When an interstitial Zn atom (Zn_i) in c-BN is calculated with HSE06 (remark: the guest may have taken a host atom's site), the distance from the Zn atom to its nearest neighbour, N (charge 0) is 1.79 Å, the distance from the Zn atom to its nearest neighbour, N (charge -1) is 1.82 Å and the distance from the Zn atom to its nearest neighbour, N (charge -2) is 1.82 Å.

We ran r2SCAN+rVV10 on the reaction SiMe3(NMe2) → SiMe3* + NMe2* (with further changes of bonds; SiMe3(NMe2) = (dimethylamino)trimethylsilane) on clean (001) surface of C54-type TiSi2 (1.57 nm² surface unit cell) (remark: this method missed its lab check on barriers; the slab has a lower form) and found that its transition-state energy (relative to the separated reactants) is -0.10 eV.

We ran r2SCAN ΔSCF on r2SCAN+rVV10 geometries on an N atom (bonded to H, and to Al and 2 Ru of the surface) of intact adsorbed NH on RuAl(110) (clean surface) (adsorption density 1.00 nm⁻²) (remark: its lab check passed, but had no case like this) and found that its core-level N 1s binding energy (from the Fermi level, calibrated to one measured line) is 397.10 eV.

We ran LAK on r2SCAN geometries on an O atom (bonded to 3 In and 1 Ga at 1.87 to 2.25 Å) in a-In–Ga–Zn–O with cation ratio In:Ga:Zn = 2:2:1 (defect-free, melt-quenched sample 1) (remark: such values missed their lab check; a learned potential made the glass) and found that its quadrupole coupling C_Q of ¹⁷O is -2.54 MHz.

We ran transition-state theory on rev-vdW-DF2//r2SCAN+rVV10 on the reaction Ru(C6H6)(chd) → C12H13Ru* + H* (by C-H scission; Ru(C6H6)(chd) = (benzene)(1,3-cyclohexadiene)ruthenium) on W(110) (clean surface) (supercell area 1.13 nm², p_gas = 10 Pa) (remark: this method missed its lab check on sticking probabilities) and found that its log10 of the reverse rate constant in s⁻¹ (250 °C) is -2.7 and its log10 of the reaction probability per collision (250 °C) is 0.0.

When gaseous SiHBr2 (name: dibromosilyl radical) is calculated with r2SCAN-D4//ωB97X-D3(BJ), the adiabatic ionization energy is 7.75 eV.

We ran LAK on r2SCAN geometries on an O atom (neighbours Zn at 1.99 Å (which has 5 O), Zn at 2.00 Å (4 O), Zn at 2.05 Å (4 O), In at 2.19 Å (5 O); 3.87 Å from the defect) at an O vacancy holding one H (charge 0; as H on metal; the missing O was bonded to 1 In and 3 Ga; nearest metals Ga at 1.7 Å, In at 2.2 Å, Ga at 2.3 Å, Ga at 2.4 Å and Ga at 3.0 Å) in a-In–Ga–Zn–O with cation ratio In:Ga:Zn = 1:3:2 (remark: a learned potential made the glass; this form is never the stable one in HSE06) and found that its net s spin on the atom (in its PAW sphere) is 0.003 electrons and its net p spin on the atom (in its PAW sphere) is 0.041 electrons.

When a single As_Si defect 4.4 Å beneath the Si-terminated t-WSi2(112) surface is calculated with rev-vdW-DF2, the height of As above the clean surface's top atoms is -4.39 Å, the displacement of As from the lattice site is 0.02 Å, the distance from As to the nearest W is 2.58 Å, the distance from As to the nearest Si is 2.68 Å, the Bader charge of As is -0.44 e and the largest displacement of a host atom is 0.15 Å.